DFT results

r2SCAN run on NbRh₂Sn [I4/mmm, tetragonal] finished: formation energy = -0.50 eV per atom
PBEsol run on rhombohedral perovskite AlBiO₃ finished: calculated least direct gap = 2.95 eV
r2SCAN+rVV10 run on Ba5Ge2N6 [C2/m] finished: magnetic moment = 0.00 μB per atom
r2SCAN+rVV10 run on CuBeGaSeS2 [Cc], (110) surface (remark: may be polar) finished: surface energy = 0.81 J/m²